compound, space group, theory, remark, result
Ag2CuHF6, Pmn21, r2SCAN+U, -, main component V_zz of the EFG tensor at Ag 10.2 ×10²¹ V/m²; electric field gradient asymmetry η at the silver nucleus 0.73; main component V_zz of the EFG tensor at Cu -14.7 ×10²¹ V/m²; electric field gradient asymmetry η at the copper nucleus 0.04; Cu quadrupolar coupling magnitude 78.4 MHz; highest zero-field quadrupole resonance frequency of the Cu nuclei 39.2 MHz
AgBSe2, C2/c, r2SCAN+rVV10, -, main component V_zz of the EFG tensor at Ag -11.0 ×10²¹ V/m²; electric field gradient asymmetry η at the silver nucleus 0.10; main component V_zz of the EFG tensor at B -0.117 ×10²¹ V/m²; electric field gradient asymmetry η at the boron nucleus 0.11; B quadrupolar coupling magnitude 0.115 MHz; highest zero-field quadrupole resonance frequency of the B nuclei 0.058 MHz
PtNi8Co6, R-3, r2SCAN, -, DOS(E_F) (with SOC) 1.01 per eV per atom; cohesion energy calculated with SO coupling 4.63 eV per atom
La3Au3Zn8, C2/m, r2SCAN, -, shortest Zn–Zn distance 2.58 angstrom; first-neighbor distance r(Au–Zn) 2.65 angstrom; first-neighbor distance r(La–Zn) 3.11 angstrom
NiNb2Te2O10, P-1, r2SCAN+U, -, elastic modulus c24 -10.6 GPa; elastic modulus c25 -12.2 GPa; elastic modulus c26 -15.0 GPa; elastic modulus c34 4.9 GPa; elastic modulus c35 34.4 GPa; elastic modulus c36 0.6 GPa
Zn6Hf5Sc, Immm, r2SCAN, -, bulk elastic modulus 117 GPa
C7H16N2O4, P21, r2SCAN+rVV10, -, effective mass of electrons along the crystallographic b axis 2.3 mₑ; c-axis electron effective mass 5.4 mₑ; conduction-band effective mass along the bc-plane normal 34 mₑ
AlV3Hf2, R-3m, r2SCAN, -, Curie–Weiss θ -27 K
C22H30N12NiO8, P-1, r2SCAN+rVV10, -, magnetic moment on the nickel atom 1.64 Bohr magnetons
Y3LaTe4, Cmmm, r2SCAN+rVV10, -, theoretical fundamental gap including spin–orbit effects 0.00 eV
Tl2LiAsI6, R3, r2SCAN+rVV10, -, mean Bader charge on lithium atoms 0.91 e; mean Bader charge on thallium atoms 0.65 e; mean Bader charge on arsenic atoms 0.68 e; mean Bader charge on iodine atoms -0.48 e
C4H10Cl2GaN, P2_1/c, r2SCAN+rVV10, -, splitting of the top two valence bands 0.00 eV
Ag2Au4Sn3, C2/m, r2SCAN, -, formation energy -0.02 eV per atom
AlCo4S8, F-43m, r2SCAN, -, magnetization M 0.08 μB per atom
Na3Sr2UO6, C2/m, r2SCAN+U, -, main component V_zz of the EFG tensor at Sr 6.76 ×10²¹ V/m²; electric field gradient asymmetry η at the strontium nucleus 0.24; Sr quadrupolar coupling magnitude 49.9 MHz; highest zero-field quadrupole resonance frequency of the Sr nuclei 8.27 MHz
Co3FeV12, Pmmm, r2SCAN, -, electronic DOS at the Fermi energy 0.52 per eV per atom
Mg9Fe3Al8Si12O48, P1, HSE06, -, theoretical E_g 4.11 eV
Ga4Y3La2, P2_1/c, r2SCAN, -, shortest Ga–Ga distance 2.63 angstrom; first-neighbor distance r(Y–Ga) 2.99 angstrom; first-neighbor distance r(La–Ga) 3.19 angstrom
ErNdSe3, Cmcm, r2SCAN+rVV10, -, splitting of the top two valence bands 0.26 eV
Al2Ga5Zn2, Ima2, r2SCAN, -, "lightness (L*) 93; a* value 0.00; yellowness (b*) -1; CIE 1976 a,b chroma 1"
Ti2Pt2InAl, P-6m2, r2SCAN, -, magnetization M 0.00 μB per atom
Li2O2Br2, C2/m, HSE06, -, theoretical E_g 3.25 eV
GaCeBr, P-3m1, r2SCAN+rVV10, -, Ce 5d orbital occupancy per atom 1.9; normalized first moment of the occupied Ce 5d projected density of states about the VBM -2.71 eV; Ce 4f orbital occupancy per atom 1.2; normalized first moment of the occupied Ce 4f projected density of states about the VBM -0.27 eV; Ga 4s orbital occupancy per atom 1.0; normalized first moment of the occupied Ga 4s projected density of states about the VBM -6.42 eV
AlFe6Zr5, Immm, r2SCAN, -, magnetic moment on the aluminum atom -0.11 Bohr magnetons
GaPtNiMn, F-43m, r2SCAN, elastically unstable, crystal density 11.6 g cm⁻³
CuErPbSe3, Pnma, r2SCAN, -, splitting of the top two valence bands 0.00 eV
NiTiF6, Fm-3m, r2SCAN+U, -, average spin moment m_s per Ni site including the moments it induces 2 Bohr magnetons
ScTiNi, Pnma, r2SCAN, -, magnetization M 0.00 μB per atom
AuRhHf2, P4/mmm, r2SCAN, -, reflectance at 450 nm 27 %; reflectance at 550 nm 51 %; reflectance at 633 nm 65 %; reflectance at 650 nm 68 %
AmNa3Br6, R3, r2SCAN+rVV10, -, magnitude of the spin contribution to the americium magnetic moment in the presence of SOC 5.67 Bohr magnetons; net spin moment with SOC 5.85 μB per formula unit
PbIn2ThBr8, P2/m, r2SCAN+rVV10, -, main component V_zz of the EFG tensor at Pb -20.8 ×10²¹ V/m²; electric field gradient asymmetry η at the lead nucleus 0.49; main component V_zz of the EFG tensor at In 7.20 ×10²¹ V/m²; electric field gradient asymmetry η at the indium nucleus 0.13; In quadrupolar coupling magnitude 134 MHz; highest zero-field quadrupole resonance frequency of the In nuclei 22.4 MHz
C4H14Al2N2O10P2, P2_1/c, r2SCAN+rVV10, -, main component V_zz of the EFG tensor at N -3.51 ×10²¹ V/m²; electric field gradient asymmetry η at the nitrogen nucleus 0.96; N quadrupolar coupling magnitude 1.73 MHz; highest zero-field quadrupole resonance frequency of the N nuclei 1.71 MHz; main component V_zz of the EFG tensor at Al 1.53 ×10²¹ V/m²; electric field gradient asymmetry η at the aluminum nucleus 0.37